DFT results

| Crystal | Space group | Case | Functional | Remark | Result |
|---|---|---|---|---|---|
| Sr₄Ca₂SnGeTe₈ | C2/m | - | HSE06 | - | atomic volume 34 Å³/atom |
| PtAu₃ intermetallic | Pmm2 | substitutional Pd impurity at the Au site (Pd_Au) (site 1 of 3), site fraction 1/24 | r2SCAN | - | a-axis lattice constant 2.854 Å; length of lattice vector b 4.811 Å; unit-cell edge length c 4.910 Å; ⟨d⟩ from the doped site to its 12 NNs 2.860 Å; relative variation of the volume per atom -0.487 % |
| Pb₇F₁₂Cl₂ | P-6 | neutral Pb monovacancy (V_Pb) (next to 7 F), 42-atom simulation cell, with respect to the elemental phases | r²SCAN+rVV10 | - | formation energy E_f 6.0 eV |
| Ni5Al | P-62m | - | r2SCAN | - | average DOS within approximately ±0.2 eV of the Fermi level 1.088 states/eV per atom; spin polarisation of the electronic states near the Fermi level -58.20 %; largest single-site spin moment (m_max) 0.513 Bohr magnetons |
| Ca₃Mg₂Al intermetallic | Cmmm | neutral Ca monovacancy (V_Ca) (next to 3 Al, 6 Ca and 5 Mg), supercell of 36 atoms | r2SCAN | - | average DOS within approximately ±0.4 eV of the Fermi level 0.673 states/eV per atom |
| MnPd₁₄Ag intermetallic | P4/mmm | neutral interstitial B (Bᵢ), 32-atom simulation cell, with respect to the elemental phases | PET-OMat-S (machine-learned potential) | - | formation energy E_f -1.2 eV |
| CaCu₂Al intermetallic | R-3m | (10-10) surface, slab thickness = 12.1 Å | r²SCAN+D3(BJ) | - | average DOS within approximately ±0.2 eV of the Fermi level 0.453 states/eV per atom |
| Co₂Cu₂Ag₃Al intermetallic | P4mm | - | PBEsol | doubtful: the cell and its end members may not have kept one structure | alloy formation enthalpy from the Pmm2 parent compounds Co₂Cu₅Al and Co₂Ag₅Al 44.86 meV per atom |
| Mg₂PtSn intermetallic | P6₃/mmc | (0001) surface, slab thickness = 12.6 Å | HSE06 | doubtful | average DOS within approximately ±0.2 eV of the Fermi level 0.266 states/eV per atom |
| zirconium tin platinum selenide ZrSn₂PtSe₈ | C2 | - | r2SCAN | doubtful: it includes the strain energy of another functional's geometry | heat of formation -0.7 eV atom⁻¹ |
| ScAg2In4 | P4/mmm | Cd substituting for In, 1 in 16 | HSE06 | doubtful: it includes the strain energy of another functional's geometry | substitutional energy 0.1 eV |
| CoNi₄ intermetallic | I4/m | (110) surface, slab thickness = 3.9 Å | r²SCAN+rVV10 | - | work function φ 4.3 eV |
| V₂MoAu intermetallic | P4/mmm | (110) surface, slab thickness = 11.0 Å | HISS | - | work function φ 4.5 eV |
| Mg2CdY3PtCu2 | Amm2 | - | PBEsol | - | heat of formation -0.4 eV atom⁻¹ |
| Ti5Sb3 | I4/mcm | (101) surface, 12.0 Å film | PBEsol | - | average DOS within approximately ±0.2 eV of the Fermi level 1.060 states/eV per atom |
| Zr4CN3 | P-3m1 | - | HSE06 | doubtful: it includes the strain energy of another functional's geometry | heat of formation -1.6 eV atom⁻¹ |